We ran r2SCAN + T-matrix and Boltzmann transport on substitutional H on the C site (H_C) in zinc-blende SiC (neutral, off-center H, 1 unpaired electron, defect concentration 1×10²⁰ cm⁻³) (remark: this method missed its lab check; leaves out scattering by the defect's spin or reorientation; may not be converged in the phonon mesh) and found that its κL at 200 K is 261 W/(m K), its κL at 400 K is 152 W/(m K) and its κL at 600 K is 111 W/(m K).
We ran HSE06 (partly with r2SCAN force constants) + T-matrix and Boltzmann transport on substitutional P on the N site (P_N) in zinc-blende BN (neutral, defect concentration 1 × 10²⁰ cm⁻³) (remark: the same calculation in r2SCAN missed its lab check) and found that its κL at 200 K is 1150 W/(m K), its κL at 400 K is 421 W/(m K) and its κL at 600 K is 320 W/(m K).
When substitutional Pb on the Al site (Pb_Al) in w-AlN (q = +1, defect density 1×10²⁰ cm⁻³, without phonon-carrier scattering, orientational average) is calculated with HSE06 (partly with r2SCAN force constants) + T-matrix and Boltzmann transport (remark: the same calculation in r2SCAN missed its lab check on dopants that give free carriers; the defect's scattering is probably a little low; from a small supercell, whose images affect the defect strongly), the κL at 200 K is 142 W/(m K), the κL at 400 K is 95.4 W/(m K) and the κL at 600 K is 70.6 W/(m K).
When Ta on Si's site in zinc-blende GeSi (F-43m) (ordered model, charge +1, Ta relaxed off the site, like an interstitial beside a vacancy, no free-carrier scattering, 1e20 defects/cm³) is calculated with HSE06 (partly with r2SCAN force constants) + T-matrix and Boltzmann transport (remark: the same calculation in r2SCAN missed its lab check on dopants that give free carriers; from a small supercell, whose images affect the defect strongly; the real, disordered material conducts heat much less well), the κL at 200 K is 41.1 W/(m K), the κL at 400 K is 24.3 W/(m K) and the κL at 600 K is 19.0 W/(m K).